First-principles data

crystal, space group, theory, computed spin-orbit-corrected G0W0 minimum direct gap [eV], computed energy of the minimum direct gap above E_g in G₀W₀ with SO coupling [eV]
O₆Pb₂TiZr, P4mm, G0W0 from r2SCAN (with r2SCAN's spin-orbit coupling added), 3.84, 0.21
Cd₂O₆TeZn, P2₁/c, G0W0 from r2SCAN (with r2SCAN's spin-orbit coupling added), 3.09, 0.00
K₂NbO₆Sb, I4/mmm, G0W0 from r2SCAN (with r2SCAN's spin-orbit coupling added), 4.13, 0.05
GaO₄P, I-4, G0W0 from r2SCAN (with r2SCAN's spin-orbit coupling added), 8.90, 0.29
CaF₆Sn, R-3, G0W0 from r2SCAN (with r2SCAN's spin-orbit coupling added), 10.69, 0.03
H₄Li₂Pt, I4/mmm, G0W0 from r2SCAN (with r2SCAN's spin-orbit coupling added), 2.10, 0.00
AsLi, P2₁2₁2₁, G0W0 from r2SCAN (with r2SCAN's spin-orbit coupling added), 1.61, 0.15
As₄Ca₃In₂, Pnnm, G0W0 from r2SCAN (with r2SCAN's spin-orbit coupling added), 1.04, 0.00
BaCdO2, R-3m, G0W0 from r2SCAN (with r2SCAN's spin-orbit coupling added), 4.49, 0.60
BiCsMo₂O₈, Pccm, G0W0 from r2SCAN (with r2SCAN's spin-orbit coupling added), 4.10, 0.04
Cs₂I₆LaLi, I4/m, G0W0 from r2SCAN (with r2SCAN's spin-orbit coupling added), 5.25, 0.00
LiSi7S, P-3m1, G0W0 from r2SCAN, 2.25, 0.79
InGeSe, R-3m, G0W0 from r2SCAN (with r2SCAN's spin-orbit coupling added), 0.96, 0.00
AsGaO₈P₂, C2, G0W0 from r2SCAN (with r2SCAN's spin-orbit coupling added), 7.62, 0.41
O₄SeTe, Ima2, G0W0 from r2SCAN (with r2SCAN's spin-orbit coupling added), 4.75, 0.13
GeO₅PbTi, P1, G0W0 from r2SCAN (with r2SCAN's spin-orbit coupling added), 4.20, 0.06